Calculated properties

crystal, symmetry, case, functional, result, experiment
trigonal Sn3S4Se2, "P3m1, No. 156", -, LDA (VWN), computed lowest direct bandgap 1.079 eV, -
trigonal Cd2HgZnSe4, "P3m1, No. 156", constrained to the Cd2HgZnS4 lattice, DD-RSH-CAM, computed bandgap energy 1.8 eV, -
tetragonal SrSn2, "I41/amd, No. 141", -, r2SCAN+D3(BJ), density of states within about 0.2 eV of the Fermi energy 0.411 states/eV per atom, -
tetragonal MgFePt2, "P4/mmm, No. 123", -, DFT-LDA, computed bandgap energy 0.0 eV, -
tetragonal CaGeC, "P4/nmm, No. 129", -, SCAN, volume per atom 18 A^3/atom, -
tetragonal Cs2KMoBrF5, "I4mm, No. 107", -, HSE06 hybrid DFT, volume per atom 24 A^3/atom, -
monoclinic Ge4O2SBr2, "C2/m, No. 12", -, r2SCAN meta-GGA, "density ρ 4.389 g/cc; average nearest-neighbor distance 2.198 Å; lattice parameter a 14.72 Å; b-axis lattice constant 3.741 Å; c 7.441 Å; ∠(a, c) of the conventional cell 108.2 °", -
orthorhombic HfMoGe, "Pnma, No. 62", "(010) plane strained biaxially by +1%, remaining dimensions unchanged", HSE06 hybrid DFT, computed bandgap energy 0.0 eV, -
rhombohedral Mg6ZnO7, "R-3m, No. 166", -, WC, volume per atom 10 A^3/atom, -
rhombohedral Eu4MgSe2Te3, "R3m, No. 160", -, HSE06 hybrid DFT, max. atomic spin moment m_s 6.955 μB, -
hexagonal BaAl2Sn3, "P6/mmm, No. 191", -, r2SCAN meta-GGA, volume per atom 28 A^3/atom, -
gallium nitride (GaN), -, uniaxial [1-100] strain of +1.2%, LAK, computed bandgap energy 2.6 eV, "unstrained GaN (wurtzite, P63mc): band gap = 3.42 eV"